Calculated properties

At the ωB97M-V/SMD//B3LYP-D4 level, the first transition state in the aqueous oxidation of the Si-H bond of Si(SiH3)2(OH)-H (a cluster model of silicon) by peracetic acid with HF (3 further explicit waters, etchant at 1 mol/L, its parts already together, multistep oxidation; at this point: Si-O forms and H transfer) shows a WBI(Si–H_leaving) of 0.91, an IAO partial charge of the central Si of 0.66 e, an IAO atomic charge on the departing H atom of -0.15 e and a bond order (Wiberg) of the nascent Si–O bond of 0.30.